(001)-oriented polar orthorhombic ZrO2 film (space group Pca2_1) between two short-circuited IrAl(110) electrodes, 8 cation planes thick, CsCl-type IrAl strained to fit the film, abrupt single-domain model, polarization counted from cubic fluorite, polarized from bottom to top, with one O moved from the film's outermost layer into the electrode at the bottom interface, one per 80 Å², neutral cell, planes counted from the interface that the polarization points away from by r2SCAN+rVV10 (remark: not checked against measurements; an electrode reconstructed) => average cation Bader charge in cation layer 1 2.51 e, average cation Bader charge in cation layer 2 2.67 e, average cation Bader charge in cation layer 3 2.68 e, average cation Bader charge in cation layer 4 2.68 e, average cation Bader charge in cation layer 5 2.68 e, average cation Bader charge in cation layer 6 2.68 e
tetragonal P4mm BaTiO3(001) slab between two VN(001) contacts held at the same potential, 16 cation planes thick, ending in TiO2 below and BaO above, rock-salt VN strained to fit the film, abrupt single-domain model, polarized away from the top interface, planes counted from the interface that the polarization points away from by r2SCAN+rVV10 (remark: not checked against measurements) => average cation Bader charge in cation layer 1 1.50 e, average cation Bader charge in cation layer 2 2.18 e, average cation Bader charge in cation layer 3 1.56 e, average cation Bader charge in cation layer 4 2.25 e, average cation Bader charge in cation layer 5 1.56 e, average cation Bader charge in cation layer 6 2.27 e
Ru/o-HfO2/Ru stack in short circuit ((111)-oriented Pca2_1 film, (0001)-oriented metal), 6 cation planes thick, hcp Ru strained to fit the film, abrupt single-domain model, polarization counted from cubic fluorite, polarized from bottom to top, with one O vacancy just above cation plane 5 from the bottom (by its place in the cubic fluorite), on a site that is fourfold in the bulk, one per 45 Å², neutral cell, planes counted from the interface that the polarization points away from by r2SCAN+rVV10 (remark: not checked against measurements) => average cation Bader charge in cation layer 1 2.56 e, average cation Bader charge in cation layer 2 2.66 e, average cation Bader charge in cation layer 3 2.66 e, average cation Bader charge in cation layer 4 2.66 e, average cation Bader charge in cation layer 5 2.63 e, average cation Bader charge in cation layer 6 2.38 e
a shorted capacitor of tetragonal (P4mm) PbTiO3 (001) between VN(001) electrodes, 16 cation planes thick, ending in TiO2 below and PbO above, rock-salt VN strained to fit the film, abrupt single-domain model, polarized away from the top interface, planes counted from the interface that the polarization points away from by r2SCAN+rVV10 (remark: not checked against measurements; the electrode is strained by up to 5.3%) => average cation Bader charge in cation layer 1 1.34 e, average cation Bader charge in cation layer 2 2.23 e, average cation Bader charge in cation layer 3 1.42 e, average cation Bader charge in cation layer 4 2.26 e, average cation Bader charge in cation layer 5 1.42 e, average cation Bader charge in cation layer 6 2.27 e
Ru/o-ZrO2/Ru stack in short circuit ((001)-oriented Pca2_1 film, (0001)-oriented metal), 8 cation planes thick, hcp Ru strained to fit the film, abrupt single-domain model, polarization counted from cubic fluorite, polarized from bottom to top, with one O moved from the film's outermost layer into the electrode at the top interface, one per 80 Å², neutral cell, planes counted from the interface that the polarization points away from by r2SCAN+rVV10 (remark: not checked against measurements; the electrode is strained by up to 5.5%) => average cation Bader charge in cation layer 1 2.58 e, average cation Bader charge in cation layer 2 2.68 e, average cation Bader charge in cation layer 3 2.68 e, average cation Bader charge in cation layer 4 2.68 e, average cation Bader charge in cation layer 5 2.68 e, average cation Bader charge in cation layer 6 2.68 e
W/o-ZrO2/W stack in short circuit ((001)-oriented Pca2_1 film, (110)-oriented metal), 10 metal-cation planes, bcc W coherently strained to the film, abrupt and single-domain, polarization relative to the cubic fluorite phase, counting from the interface the polarization points away from by r2SCAN+rVV10 (remark: not checked against measurements) => average cation Bader charge in cation layer 1 2.46 e, average cation Bader charge in cation layer 2 2.68 e, average cation Bader charge in cation layer 3 2.68 e, average cation Bader charge in cation layer 4 2.68 e, average cation Bader charge in cation layer 5 2.68 e, average cation Bader charge in cation layer 6 2.68 e